First-principles data

Compound & System & Theory & Weight of C-centered 2p orbitals in the relaxed anion's excess-electron orbital [%] & Weight of N-centered 2p orbitals in the relaxed anion's excess-electron orbital [%] & Root-mean-square radius of the excess electron's orbital at the optimized anion geometry [angstrom] \\
\hline
gaseous GeF4(py) & name: tetrafluoro(pyridine)germanium & ωB97M-V//ωB97X-D3(BJ) & 76 & 20 & 2.0 \\